[r2SCAN] BaZnOSe in P6₃mc: minimum zinc–oxygen bond distance d_min = 1.89 Å, minimum barium–oxygen bond distance d_min = 2.54 Å, minimum zinc–selenium bond distance d_min = 2.56 Å
[r²SCAN+U] Li2AgPuBr8 in P-1: minimum lithium–bromine bond distance d_min = 2.59 Å, minimum silver–bromine bond distance d_min = 2.62 Å, minimum plutonium–bromine bond distance d_min = 2.75 Å
[r2SCAN] TaNb₁₂Ir₃ in Pmmm: NN Nb–Nb separation = 2.51 Å, minimum niobium–iridium bond distance d_min = 2.87 Å, minimum tantalum–niobium bond distance d_min = 2.90 Å
[r2SCAN] TiPd₅Al₄ in P4/mmm: minimum palladium–aluminum bond distance d_min = 2.59 Å, minimum titanium–palladium bond distance d_min = 2.82 Å
[r2SCAN] Ca₈Mg in I4/mmm: NN Ca–Ca separation = 3.70 Å, minimum calcium–magnesium bond distance d_min = 3.76 Å
[r2SCAN] Mo₅Cr in Cmmm: NN Mo–Mo separation = 2.67 Å, minimum molybdenum–chromium bond distance d_min = 2.68 Å
[r²SCAN+U] Sr₆Co₂RuO₁₂ in C2/m: minimum cobalt–oxygen bond distance d_min = 1.92 Å, minimum ruthenium–oxygen bond distance d_min = 1.92 Å, minimum strontium–oxygen bond distance d_min = 2.47 Å
[r2SCAN] CaIrAl₆ in P4/mmm: minimum iridium–aluminum bond distance d_min = 2.52 Å, NN Al–Al separation = 2.53 Å, minimum calcium–aluminum bond distance d_min = 3.24 Å
[r2SCAN] La₂Rh₂Zn in Immm: minimum rhodium–zinc bond distance d_min = 2.63 Å, minimum lanthanum–rhodium bond distance d_min = 2.95 Å
[r2SCAN] PdAu3Sn6 in P3m1: minimum palladium–tin bond distance d_min = 2.72 Å, minimum gold–tin bond distance d_min = 2.79 Å
[r2SCAN] Co3Pd3Pt2 in Cmmm: minimum cobalt–palladium bond distance d_min = 2.60 Å, minimum cobalt–platinum bond distance d_min = 2.66 Å
[r2SCAN] Ba₂Ag₅Zn₃ in P4̄m2: minimum silver–zinc bond distance d_min = 2.62 Å, NN Zn–Zn separation = 2.62 Å, NN Ag–Ag separation = 2.81 Å, minimum barium–silver bond distance d_min = 3.53 Å
[r²SCAN+rVV10] Ag₃Cl₃F in Cmcm: minimum silver–fluorine bond distance d_min = 2.17 Å, minimum silver–chlorine bond distance d_min = 2.57 Å
[r²SCAN+rVV10] C₄H₉NO₄S in Pc: minimum hydrogen–nitrogen bond distance d_min = 1.03 Å, minimum hydrogen–oxygen bond distance d_min = 1.04 Å, minimum carbon–hydrogen bond distance d_min = 1.09 Å, minimum carbon–oxygen bond distance d_min = 1.22 Å, minimum carbon–sulfur bond distance d_min = 1.80 Å
[r2SCAN] barium fluoride (BaF₂) in P6₃/mmc: minimum barium–fluorine bond distance d_min = 2.54 Å
[r2SCAN] CaCu₂Al₂ in I4/mmm: minimum copper–aluminum bond distance d_min = 2.43 Å, minimum calcium–copper bond distance d_min = 3.26 Å
[r2SCAN] CaIn₂N₂ in R3̄m: minimum indium–nitrogen bond distance d_min = 2.25 Å, minimum calcium–nitrogen bond distance d_min = 2.49 Å
[r2SCAN] Sr₂Pt₆AlB in R3̄m: minimum platinum–boron bond distance d_min = 2.12 Å, minimum platinum–aluminum bond distance d_min = 2.55 Å, minimum strontium–platinum bond distance d_min = 3.12 Å
[r²SCAN+rVV10] HgZn₂Br₆ in C2/c: minimum zinc–bromine bond distance d_min = 2.39 Å, minimum mercury–bromine bond distance d_min = 2.62 Å
[r2SCAN] Ba₂Pd₄Ge₃Sb in P4̄m2: minimum palladium–germanium bond distance d_min = 2.57 Å, minimum palladium–antimony bond distance d_min = 2.69 Å, minimum barium–palladium bond distance d_min = 3.43 Å
[r2SCAN] MgPt in P4/mmm: minimum magnesium–platinum bond distance d_min = 2.73 Å
[r²SCAN+U] BaCu₂F₆ in C2/m: minimum copper–fluorine bond distance d_min = 1.90 Å, minimum barium–fluorine bond distance d_min = 2.60 Å
[r2SCAN] Zr₂TiPd₄P₄ in Pm: minimum palladium–phosphorus bond distance d_min = 2.40 Å, minimum titanium–phosphorus bond distance d_min = 2.46 Å, minimum zirconium–phosphorus bond distance d_min = 2.66 Å
[r²SCAN+rVV10] PuP₂H₈Cl₆ in Fm3̄m: minimum phosphorus–hydrogen bond distance d_min = 1.40 Å, minimum plutonium–chlorine bond distance d_min = 2.59 Å
[r2SCAN] Y₄Rh₂Au in R3̄m: minimum yttrium–rhodium bond distance d_min = 2.92 Å, minimum yttrium–gold bond distance d_min = 3.02 Å
[r2SCAN] Na₂PdAuIn₄ in Amm2: minimum palladium–indium bond distance d_min = 2.77 Å, minimum gold–indium bond distance d_min = 2.84 Å, minimum sodium–palladium bond distance d_min = 2.91 Å, minimum sodium–gold bond distance d_min = 2.93 Å
[r2SCAN] Li₃B₇O₁₂ in P1̄: minimum boron–oxygen bond distance d_min = 1.35 Å, minimum lithium–oxygen bond distance d_min = 1.93 Å
[r2SCAN] HfRh₃Ge₂ in P6₃/mmc: minimum rhodium–germanium bond distance d_min = 2.48 Å, minimum hafnium–rhodium bond distance d_min = 2.84 Å
[r2SCAN] Pt₂CuZn₆ in C2/m: minimum copper–zinc bond distance d_min = 2.63 Å, minimum platinum–zinc bond distance d_min = 2.65 Å, NN Zn–Zn separation = 2.65 Å
[r²SCAN+U+rVV10] RbMgMnCl6 in C2: minimum manganese–chlorine bond distance d_min = 2.31 Å, minimum magnesium–chlorine bond distance d_min = 2.41 Å, minimum rubidium–chlorine bond distance d_min = 3.22 Å
[r²SCAN+rVV10] FrInBi₂ in C2/c: minimum indium–bismuth bond distance d_min = 2.98 Å, minimum francium–indium bond distance d_min = 4.00 Å
[r2SCAN] La5Ir3Al2 in I213: minimum iridium–aluminum bond distance d_min = 2.65 Å, minimum lanthanum–iridium bond distance d_min = 2.83 Å